First-principles data

At the r2SCAN+rVV10 level, the reaction Al-O + NH3 → Al-NH2 + H-O of one molecule with one Al-O bond in amorphous Al3O3N network (at one 1.78 Å bond picked for a low transition state and for a low product, with the attacked Al bonded to 4 O and 1 N, and the leaving O to 3 Al at angles of 131° and 134° to the bond, with the molecule beside it, before it reacts) (remark: a learned potential made the glass; other bonds change too) shows a Bader charge of the attacked Al of 2.48 e, a Bader charge of the leaving O of -1.65 e, a Bader charge of the molecule's N of -1.50 e and a Bader charge of the transferred H of 0.50 e.